Computed values

Ba<sub>3</sub>FeSn<sub>2</sub>O<sub>9</sub> (P-3m1, no. 164) (under uniaxial strain of +1.6% in the [11-20] direction, other dimensions fixed) was studied in optPBE-vdW, where its density of states within about 0.4 eV of the Fermi level equals 0.146 states/eV per atom, its spin polarisation near the Fermi level equals 38.99 %, its largest spin moment on one atom equals 3.209 μB, its energy relative to the unstrained cell equals 2.357 meV/atom and its uniaxial stress, positive in tension equals 3.612 GPa.